Relaxed structures from a DFT study of O on Sb's site at the Ga core of the 90° Shockley partial in GaSb (F-43m)

They can include metastable forms and reference structures, such as a clean host or a free molecule. Learned potentials proposed many of the starting structures, and made any amorphous part.

The defect in the dipole's cell (Ga288OSb287, net moment 1 μB), relaxed in r2SCAN:
576
Lattice="21.2393 -21.3152 0.0118 23.7565 21.3152 -0.032 0 0 17.3492" pbc="T T T"
Sb 22.127 -18.206 0.013
Ga 24.603 -17.307 0.013
Sb 24.493 -14.652 0.009
Sb 16.97 -14.631 0.015
Ga 19.482 -13.748 0.016
Ga 26.965 -13.735 0.013
Sb 11.875 -11.081 0.032
Sb 19.442 -11.086 0.018
Sb 26.928 -11.091 0.008
Ga 21.953 -10.208 0.011
Ga 14.383 -10.138 0.031
Sb 29.432 -7.577 0.001
Sb 21.982 -7.55 0.018
Sb 14.41 -7.433 0.034
Ga 24.49 -6.662 0.011
Ga 31.919 -6.701 0.017
Ga 9.304 -6.615 0.021
Ga 16.972 -6.641 0.021
Sb 31.952 -4.055 0.009
Sb 9.209 -3.951 0.031
Sb 17.108 -3.983 0.009
Sb 24.598 -4.004 0.017
Ga 4.159 -3.101 0.024
Ga 19.649 -3.1 0.019
Ga 27.105 -3.104 0.004
Sb 27.443 -0.46 -0.013
Ga 1.237 0.451 0.027
Ga 8.528 0.453 0.023
Ga 22.444 0.454 0.031
Sb 22.833 3.096 0.012
Sb 30.441 3.074 -0.013
Sb 38.345 3.062 0
Sb 15.554 3.299 -0.01
Ga 25.368 4.002 0.01
Ga 40.839 4.021 -0.012
Ga 18.035 4.085 -0.005
Sb 33.091 6.595 0.02
Sb 18.08 6.708 0.002
Sb 25.494 6.662 0.006
Ga 28.019 7.548 0.009
Ga 35.619 7.527 -0.002
Ga 20.564 7.577 -0.002
Sb 13.129 10.175 -0.017
Sb 20.581 10.219 0.001
Sb 28.061 10.213 0.003
Ga 15.612 11.043 0.023
Ga 23.068 11.114 -0.006
Ga 30.58 11.101 0.013
Sb 23.028 13.768 -0.011
Sb 30.556 13.772 0
Ga 18.055 14.576 -0.017
Ga 25.52 14.66 -0.01
Sb 25.418 17.317 -0.018
Ga 20.406 18.183 -0.019
Sb 3.78 -0.446 0.083
Sb 19.897 -0.447 0.07
Ga 15.081 0.726 0.143
Ga 33.049 3.889 0.057
Sb 15.586 13.678 0.058
Ga 34.451 -3.267 0.159
Sb 34.941 -0.681 0.619
Ga 12.696 0.96 0.576
Sb 37.586 -0.646 1.905
Sb 11.883 3.063 2.029
Sb 30.638 -11.125 2.148
Sb 13.199 -3.65 2.106
Ga 15.844 -3.036 2.133
Sb 31.046 -0.486 2.113
Ga 26.2 0.46 2.14
Ga 42.528 0.475 2.138
Ga 7.068 4.017 2.146
Ga 9.432 7.558 2.101
Sb 21.658 17.286 2.146
Ga 24.126 18.194 2.147
Sb 18.388 -18.189 2.176
Ga 20.878 -17.292 2.18
Sb 28.206 -14.654 2.164
Sb 20.754 -14.639 2.179
Ga 15.648 -13.788 2.183
Ga 23.247 -13.755 2.174
Sb 15.645 -11.093 2.183
Sb 23.204 -11.101 2.175
Ga 33.131 -10.29 2.158
Ga 18.172 -10.205 2.19
Ga 25.695 -10.208 2.175
Ga 10.622 -10.139 2.204
Sb 33.115 -7.665 2.163
Sb 25.718 -7.557 2.176
Sb 18.207 -7.531 2.201
Sb 10.626 -7.424 2.202
Ga 20.738 -6.66 2.188
Ga 28.214 -6.678 2.166
Ga 13.127 -6.422 2.186
Sb 5.472 -3.967 2.202
Sb 20.852 -3.998 2.201
Sb 28.301 -4.022 2.168
Ga 37.999 -3.254 2.154
Ga 23.379 -3.102 2.184
Ga 30.794 -3.147 2.182
Sb 23.659 -0.449 2.19
Ga 5.075 0.46 2.24
Sb 4.613 3.102 2.171
Sb 19.108 3.095 2.186
Sb 26.62 3.103 2.17
Ga 36.924 3.855 2.161
Ga 21.624 3.99 2.185
Ga 29.196 3.976 2.172
Ga 14.28 4.105 2.154
Sb 21.751 6.648 2.172
Sb 36.878 6.57 2.157
Sb 14.351 6.722 2.168
Sb 29.289 6.653 2.174
Ga 16.842 7.545 2.176
Ga 31.839 7.51 2.202
Ga 24.255 7.556 2.174
Sb 16.853 10.178 2.185
Sb 24.303 10.218 2.168
Sb 31.87 10.214 2.182
Ga 19.329 11.081 2.171
Ga 26.809 11.117 2.17
Sb 19.291 13.729 2.165
Sb 26.791 13.78 2.163
Ga 21.765 14.633 2.159
Ga 29.299 14.687 2.174
Sb 23.789 20.854 2.154
Ga 35.589 -6.813 2.264
Sb 35.559 -4.184 2.346
Ga 7.988 -3.031 2.264
Sb 16.093 -0.405 2.312
Ga 18.688 0.46 2.266
Sb 34.274 2.999 2.275
Sb 7.671 -0.376 2.359
Ga 33.509 0.43 2.548
Sb 41.239 -0.462 4.237
Ga 38.662 0.447 4.175
Sb 22.134 -18.203 4.345
Ga 24.608 -17.303 4.345
Sb 24.486 -14.656 4.341
Sb 16.966 -14.645 4.344
Ga 19.479 -13.76 4.344
Ga 26.967 -13.776 4.335
Sb 19.447 -11.098 4.347
Sb 26.914 -11.131 4.337
Ga 29.397 -10.266 4.32
Ga 21.956 -10.216 4.344
Ga 14.383 -10.144 4.337
Sb 21.989 -7.557 4.347
Sb 29.386 -7.633 4.332
Sb 14.406 -7.436 4.324
Ga 31.883 -6.85 4.331
Ga 24.494 -6.661 4.342
Sb 31.875 -4.234 4.325
Sb 39.216 -4.067 4.346
Sb 24.607 -4.006 4.342
Ga 27.113 -3.112 4.335
Sb 3.77 -0.463 4.345
Sb 27.362 -0.456 4.322
Ga 29.861 0.435 4.262
Ga 1.26 0.46 4.325
Sb 15.332 2.971 4.299
Sb 8.277 3.122 4.327
Sb 22.851 3.102 4.346
Sb 38.316 3.093 4.311
Ga 17.842 3.922 4.341
Ga 25.386 4.01 4.336
Ga 40.837 4.007 4.303
Ga 10.71 4.059 4.284
Sb 18.004 6.592 4.342
Sb 10.685 6.693 4.251
Sb 25.513 6.677 4.337
Ga 20.5 7.507 4.337
Ga 35.623 7.509 4.336
Ga 13.143 7.594 4.332
Ga 28.04 7.578 4.335
Sb 13.123 10.215 4.337
Sb 20.551 10.166 4.333
Sb 28.097 10.255 4.334
Ga 23.039 11.082 4.335
Ga 30.624 11.175 4.339
Sb 23.01 13.742 4.329
Sb 30.646 13.876 4.335
Ga 18.054 14.6 4.339
Ga 25.501 14.639 4.328
Sb 25.392 17.296 4.317
Ga 20.412 18.201 4.307
Sb 11.876 -11.098 4.36
Ga 16.956 -6.591 4.363
Ga 9.419 -6.407 4.375
Sb 17.021 -3.917 4.377
Sb 9.521 -3.657 4.389
Ga 4.123 -3.122 4.354
Ga 19.598 -3.091 4.363
Ga 12.315 -2.528 4.411
Sb 19.893 -0.44 4.427
Ga 22.46 0.457 4.374
Sb 30.423 3.058 4.364
Sb 33.086 6.592 4.4
Ga 15.624 11.029 4.36
Sb 15.606 13.655 4.392
Ga 34.288 -3.294 4.512
Ga 14.636 0.227 4.512
Ga 33.049 3.891 4.453
O 12.804 -0.608 4.648
Ga 9.002 0.54 4.554
Sb 33.789 -0.698 5.01
Ga 11.363 0.359 5.572
Sb 31.16 -0.668 6.278
Sb 37.676 -0.498 6.41
Ga 42.492 0.458 6.416
Sb 11.902 2.978 6.352
Ga 9.444 7.55 6.435
Sb 18.36 -18.2 6.509
Ga 20.859 -17.307 6.511
Sb 20.74 -14.65 6.516
Sb 28.208 -14.645 6.503
Ga 23.237 -13.768 6.512
Ga 15.698 -13.735 6.511
Sb 15.669 -11.059 6.5
Sb 23.193 -11.112 6.515
Sb 30.642 -11.125 6.484
Ga 33.123 -10.256 6.518
Ga 10.619 -10.157 6.526
Ga 18.193 -10.192 6.511
Ga 25.685 -10.223 6.502
Sb 25.703 -7.574 6.511
Sb 33.111 -7.63 6.527
Sb 10.628 -7.453 6.53
Sb 18.228 -7.528 6.51
Ga 20.755 -6.656 6.514
Ga 28.198 -6.716 6.504
Ga 13.152 -6.529 6.496
Sb 28.258 -4.071 6.51
Sb 5.446 -3.993 6.513
Sb 20.874 -3.999 6.51
Ga 30.749 -3.271 6.481
Ga 37.961 -3.163 6.493
Ga 23.402 -3.101 6.511
Ga 7.945 -3.043 6.492
Sb 23.713 -0.451 6.516
Sb 7.452 -0.411 6.522
Ga 4.943 0.461 6.507
Ga 26.236 0.471 6.509
Sb 4.612 3.114 6.494
Sb 19.093 3.087 6.51
Sb 26.609 3.116 6.512
Ga 7.073 4.028 6.496
Ga 14.315 4.022 6.467
Ga 21.616 3.985 6.504
Ga 29.165 4.002 6.504
Ga 37.033 3.985 6.518
Sb 21.748 6.645 6.506
Sb 14.334 6.66 6.487
Sb 29.277 6.67 6.51
Sb 36.947 6.659 6.501
Ga 16.822 7.52 6.509
Ga 24.255 7.547 6.503
Ga 31.815 7.549 6.535
Sb 16.848 10.157 6.523
Sb 24.3 10.208 6.502
Sb 31.858 10.234 6.515
Ga 19.327 11.059 6.5
Ga 26.807 11.103 6.502
Sb 19.301 13.705 6.493
Sb 26.781 13.765 6.495
Ga 21.765 14.643 6.493
Ga 29.287 14.663 6.494
Sb 21.662 17.302 6.48
Ga 24.133 18.208 6.483
Sb 23.804 20.87 6.455
Ga 35.599 -6.806 6.564
Sb 35.568 -4.178 6.617
Sb 13.24 -3.817 6.574
Ga 15.828 -3.029 6.619
Ga 18.588 0.461 6.569
Sb 34.515 3.056 6.615
Sb 15.956 -0.372 6.752
Ga 35.232 0.474 6.879
Sb 11.112 -0.445 8.21
Ga 10.716 4.01 8.52
Sb 14.438 -7.493 8.65
Sb 39.213 -4.097 8.637
Ga 11.706 -3.016 8.642
Sb 27.543 -0.46 8.609
Sb 41.38 -0.463 8.62
Ga 30.139 0.441 8.582
Ga 38.887 0.425 8.557
Sb 30.47 3.089 8.643
Sb 10.669 6.654 8.585
Ga 13.131 7.555 8.65
Ga 20.407 18.186 8.649
Sb 22.129 -18.205 8.678
Ga 24.605 -17.309 8.674
Sb 24.495 -14.653 8.677
Sb 16.97 -14.631 8.686
Ga 19.481 -13.748 8.686
Ga 26.966 -13.733 8.657
Sb 11.878 -11.088 8.699
Sb 19.444 -11.084 8.687
Sb 26.928 -11.089 8.669
Ga 14.399 -10.178 8.672
Ga 21.955 -10.205 8.683
Ga 29.421 -10.221 8.653
Sb 29.432 -7.574 8.674
Sb 21.988 -7.545 8.688
Ga 16.986 -6.656 8.69
Ga 24.498 -6.656 8.683
Ga 31.922 -6.704 8.692
Ga 9.3 -6.623 8.706
Sb 31.964 -4.055 8.693
Sb 9.208 -3.964 8.698
Sb 17.131 -4 8.71
Sb 24.616 -3.995 8.684
Ga 4.159 -3.097 8.688
Ga 19.668 -3.106 8.692
Ga 27.131 -3.103 8.682
Sb 19.962 -0.456 8.662
Sb 3.821 -0.438 8.72
Ga 8.639 0.433 8.706
Ga 1.264 0.453 8.68
Ga 22.495 0.453 8.665
Sb 8.277 3.098 8.655
Sb 22.841 3.099 8.675
Sb 38.345 3.06 8.673
Sb 15.519 3.232 8.676
Ga 33.073 3.914 8.728
Ga 25.373 4.003 8.68
Ga 40.839 4.02 8.66
Ga 17.992 4.059 8.687
Sb 33.094 6.609 8.69
Sb 18.068 6.689 8.682
Sb 25.496 6.662 8.677
Ga 28.02 7.543 8.683
Ga 35.625 7.527 8.668
Ga 20.552 7.569 8.676
Sb 13.124 10.181 8.659
Sb 20.577 10.214 8.675
Sb 28.06 10.209 8.677
Ga 15.614 11.032 8.688
Ga 23.064 11.113 8.669
Ga 30.577 11.096 8.69
Sb 15.591 13.664 8.718
Sb 23.027 13.768 8.663
Sb 30.553 13.766 8.674
Ga 18.055 14.576 8.652
Ga 25.519 14.663 8.663
Sb 25.418 17.321 8.653
Ga 34.468 -3.27 8.83
Ga 14.938 0.679 9.037
Sb 34.986 -0.686 9.284
Ga 12.668 0.65 10.028
Sb 37.601 -0.655 10.599
Sb 13.235 -3.882 10.731
Sb 11.883 3.135 10.7
Sb 18.385 -18.184 10.85
Ga 20.878 -17.29 10.848
Sb 28.194 -14.619 10.818
Ga 23.248 -13.752 10.844
Sb 23.204 -11.096 10.849
Sb 30.638 -11.123 10.812
Ga 33.126 -10.278 10.834
Ga 25.698 -10.204 10.843
Sb 33.112 -7.654 10.847
Ga 28.22 -6.671 10.844
Ga 13.17 -6.563 10.797
Ga 38.015 -3.265 10.826
Ga 15.859 -3.051 10.837
Sb 31.114 -0.483 10.843
Sb 23.731 -0.447 10.828
Ga 26.296 0.45 10.799
Ga 42.525 0.477 10.799
Sb 4.601 3.101 10.835
Sb 26.636 3.1 10.835
Ga 36.93 3.864 10.835
Ga 7.032 4.064 10.784
Ga 14.286 4.149 10.803
Sb 29.294 6.635 10.842
Sb 36.883 6.576 10.831
Sb 21.765 6.658 10.844
Sb 14.355 6.756 10.842
Ga 9.433 7.558 10.751
Ga 16.85 7.564 10.849
Ga 24.264 7.561 10.847
Sb 24.305 10.221 10.842
Ga 19.333 11.092 10.843
Ga 26.809 11.116 10.842
Sb 19.293 13.737 10.838
Sb 26.787 13.78 10.836
Ga 21.767 14.641 10.832
Ga 29.294 14.681 10.844
Sb 21.658 17.293 10.818
Ga 24.126 18.201 10.816
Sb 23.794 20.861 10.805
Sb 20.754 -14.636 10.85
Ga 15.653 -13.785 10.856
Sb 15.648 -11.093 10.853
Ga 10.618 -10.167 10.876
Ga 18.178 -10.212 10.863
Sb 25.722 -7.551 10.85
Sb 10.631 -7.469 10.866
Sb 18.218 -7.541 10.873
Ga 35.598 -6.838 10.922
Ga 20.746 -6.659 10.86
Sb 5.455 -3.969 10.872
Sb 20.88 -3.996 10.87
Sb 28.319 -4.013 10.853
Ga 23.408 -3.097 10.857
Ga 30.82 -3.142 10.876
Ga 7.963 -3.031 10.904
Sb 16.416 -0.437 10.912
Ga 18.901 0.45 10.883
Ga 5.084 0.459 10.894
Sb 34.288 3.02 10.943
Sb 19.153 3.102 10.851
Ga 21.649 4.003 10.851
Ga 29.212 3.957 10.851
Ga 31.839 7.499 10.879
Sb 16.857 10.194 10.86
Sb 31.865 10.196 10.855
Sb 35.587 -4.22 10.995
Sb 7.671 -0.366 11.025
Ga 33.602 0.441 11.212
Sb 12.683 -0.403 12.533
Ga 12.069 -2.983 12.935
Sb 41.25 -0.458 12.913
Ga 38.671 0.451 12.864
Sb 15.442 3.11 12.945
Ga 10.673 4.103 12.892
Sb 10.665 6.729 12.922
Sb 22.127 -18.2 13.018
Ga 24.602 -17.299 13.014
Sb 24.485 -14.651 13.013
Sb 16.964 -14.634 13.026
Ga 19.482 -13.759 13.022
Ga 26.962 -13.76 13.004
Sb 11.878 -11.108 13.036
Sb 19.447 -11.097 13.027
Sb 26.914 -11.116 13.01
Ga 29.403 -10.261 12.992
Ga 14.389 -10.16 13.02
Ga 21.958 -10.211 13.021
Sb 21.99 -7.551 13.027
Sb 29.395 -7.623 13.01
Sb 14.411 -7.468 13.003
Ga 31.885 -6.81 13.015
Ga 24.498 -6.658 13.022
Ga 16.96 -6.619 13.037
Ga 9.384 -6.501 13.04
Sb 31.906 -4.192 13.029
Sb 39.221 -4.067 13.027
Sb 24.62 -4 13.024
Sb 17.058 -3.948 13.044
Sb 9.408 -3.789 13.042
Ga 4.114 -3.116 13.025
Ga 19.631 -3.093 13.033
Ga 27.128 -3.105 13.024
Sb 3.752 -0.457 12.996
Sb 27.404 -0.453 13.019
Ga 15.154 0.447 13.036
Ga 29.932 0.402 13.04
Ga 1.245 0.462 12.988
Ga 22.549 0.453 13.034
Sb 30.427 3.045 13.049
Sb 22.875 3.104 13.012
Sb 38.315 3.098 12.991
Sb 8.198 3.244 12.989
Ga 17.93 3.991 13.007
Ga 25.403 4.002 13.009
Ga 40.835 4.015 12.983
Sb 18.041 6.642 13.014
Sb 25.518 6.668 13.007
Ga 20.53 7.536 13.011
Ga 35.622 7.504 13.013
Ga 13.132 7.609 13.004
Ga 28.041 7.56 13.006
Sb 13.122 10.228 13.012
Sb 20.563 10.187 13.007
Sb 28.088 10.234 13.005
Ga 15.624 11.038 13.037
Ga 23.049 11.095 13.01
Ga 30.61 11.142 13.014
Sb 23.012 13.751 13.003
Sb 30.618 13.832 13.006
Ga 18.056 14.602 13.015
Ga 25.501 14.644 13.001
Sb 25.386 17.3 12.991
Ga 20.415 18.204 12.983
Ga 34.353 -3.297 13.149
Sb 20.013 -0.45 13.084
Ga 33.045 3.883 13.13
Sb 33.087 6.584 13.077
Sb 15.605 13.661 13.071
Ga 8.737 0.672 13.287
Sb 33.932 -0.721 13.575
Ga 11.018 0.65 14.25
Sb 11.829 3.108 15.04
Sb 31.278 -0.582 15.083
Sb 37.702 -0.498 15.106
Ga 42.497 0.459 15.096
Ga 14.308 4.019 15.124
Ga 9.436 7.56 15.116
Sb 23.808 20.873 15.132
Sb 18.361 -18.198 15.187
Ga 20.861 -17.306 15.191
Sb 20.743 -14.648 15.194
Sb 28.189 -14.607 15.191
Ga 23.241 -13.764 15.189
Ga 15.691 -13.724 15.2
Sb 23.197 -11.108 15.192
Sb 30.641 -11.117 15.164
Sb 15.659 -11.043 15.201
Ga 10.619 -10.167 15.203
Ga 18.191 -10.194 15.194
Ga 25.691 -10.219 15.184
Ga 33.123 -10.249 15.196
Sb 25.711 -7.567 15.191
Sb 33.112 -7.623 15.204
Sb 10.632 -7.469 15.205
Sb 18.222 -7.531 15.197
Ga 35.6 -6.797 15.247
Ga 20.749 -6.654 15.197
Ga 28.207 -6.695 15.182
Ga 13.165 -6.549 15.19
Sb 5.428 -4.004 15.186
Sb 20.875 -3.996 15.196
Sb 28.287 -4.048 15.195
Sb 13.225 -3.857 15.187
Ga 30.763 -3.163 15.163
Ga 37.968 -3.164 15.178
Ga 23.402 -3.1 15.191
Ga 7.919 -3.049 15.184
Ga 15.824 -3.03 15.234
Sb 7.31 -0.433 15.224
Sb 23.696 -0.449 15.224
Ga 4.835 0.457 15.204
Ga 18.727 0.455 15.233
Ga 26.219 0.464 15.198
Sb 4.588 3.117 15.176
Sb 19.137 3.097 15.175
Sb 26.609 3.109 15.193
Ga 21.646 3.99 15.175
Ga 29.168 3.999 15.189
Ga 37.022 3.981 15.198
Ga 7.028 4.079 15.183
Sb 14.333 6.664 15.151
Sb 21.763 6.651 15.178
Sb 29.275 6.666 15.187
Sb 36.943 6.656 15.181
Ga 16.822 7.53 15.18
Ga 24.266 7.547 15.176
Ga 31.814 7.539 15.214
Sb 16.847 10.169 15.202
Sb 24.303 10.207 15.175
Sb 31.857 10.223 15.192
Ga 19.329 11.063 15.176
Ga 26.808 11.097 15.174
Sb 19.3 13.708 15.17
Sb 26.776 13.759 15.168
Ga 21.765 14.646 15.17
Ga 29.28 14.652 15.168
Sb 21.661 17.304 15.16
Ga 24.133 18.21 15.162
Sb 35.572 -4.171 15.298
Sb 16.156 -0.375 15.32
Sb 34.505 3.039 15.293
Ga 35.248 0.458 15.526
Sb 10.937 -0.478 16.716
Ga 11.71 -3.002 17.247
Ga 30.004 0.43 17.22
Ga 38.909 0.435 17.239
Ga 10.695 4.056 17.235
Ga 29.42 -10.223 17.335
Sb 39.211 -4.099 17.323
Sb 41.394 -0.465 17.305
Sb 8.262 3.117 17.314
Sb 10.662 6.687 17.283
Ga 13.14 7.547 17.325
